Calculations on RuIrO<sub>4</sub> (space group I4<sub>1</sub>md, tetragonal) with SevenNet-0 (machine-learned potential) yield an energy of formation of -0.92 eV per atom. Calculations on Au6In3Sb2 (space group P21/c) with OFR2 (remark: doubtful: it includes the strain energy of another functional's geometry) yield an energy of formation of -0.09 eV per atom. Calculations on a 2D sheet of Hf<sub>4</sub>S<sub>4</sub>Te<sub>3</sub>Se with rev-vdW-DF2 (remark: doubtful: it includes the strain energy of another functional's geometry) yield an energy of formation of -1.25 eV per atom. Calculations on Tl<sub>4</sub>C<sub>2</sub>Se<sub>5</sub>S (space group P1, triclinic) with PET-OMat-S (machine-learned potential) (remark: doubtful: it relaxed to a cell whose proportions differ from the given one's by over 8%) yield an energy of formation of 0.02 eV per atom.